Compound; Symmetry; System; Method; Remark; Result
calcite-type ScBO3; R-3c; -; r2SCAN; -; lattice thermal conductivity in its best direction at 300 K by the Boltzmann equation in r2SCAN 18.34 W/(m K)
Cd2Sn2SbP3; C2; -; r2SCAN+rVV10; -; lattice thermal conductivity in its best direction at 300 K by the Boltzmann equation in r2SCAN 9.25 W/(m K)
ordered MgTe0.75Se0.25; Pmn2_1; temperature: 300; r2SCAN; -; "lattice thermal conductivity in its best direction at 300 K by the Boltzmann equation in r2SCAN 9.90 W/(m K); mean lattice thermal conductivity with one isotope of each element at 300 K by the Boltzmann equation in r2SCAN 9.09 W/(m K); share of the heat-carrying phonons' scattering that is by four-phonon collisions at 300 K by the Boltzmann equation in r2SCAN 15.1 %; free path beyond which half of the heat is carried at 300 K by the Boltzmann equation in r2SCAN 128.3 nm; lattice thermal conductivity along a at 300 K by the Boltzmann equation in r2SCAN 8.25 W/(m K); lattice thermal conductivity along b at 300 K by the Boltzmann equation in r2SCAN 7.97 W/(m K)"
Ag3Pd6Sn; P2/m; temperature: 300; r2SCAN; "without scattering by electrons; metallic, and in good metals electrons carry most of the heat; the lattice part leaves out scattering by electrons, so may be too high"; "lattice thermal conductivity in its best direction at 300 K by the Boltzmann equation in r2SCAN 3.86 W/(m K); mean lattice thermal conductivity with one isotope of each element at 300 K by the Boltzmann equation in r2SCAN 3.60 W/(m K); lattice thermal conductivity along a at 300 K by the Boltzmann equation in r2SCAN 3.37 W/(m K); lattice thermal conductivity along b at 300 K by the Boltzmann equation in r2SCAN 3.86 W/(m K); lattice thermal conductivity along c at 300 K by the Boltzmann equation in r2SCAN 3.49 W/(m K)"
K2AuP; Cmcm; -; r2SCAN; -; lattice thermal conductivity in its best direction at 300 K by the Boltzmann equation in r2SCAN 1.32 W/(m K)
BeCsDyTe3; Cmcm; -; r2SCAN; -; lattice thermal conductivity in its best direction at 300 K by the Boltzmann equation in r2SCAN 1.34 W/(m K)
BiGa2S4; P4/nnc; -; r2SCAN+rVV10; -; lattice thermal conductivity in its best direction at 300 K by the Boltzmann equation in r2SCAN 7.53 W/(m K)
InNOZn; Pmc2_1; -; r2SCAN; -; lattice thermal conductivity in its best direction at 300 K by the Boltzmann equation in r2SCAN 34.48 W/(m K)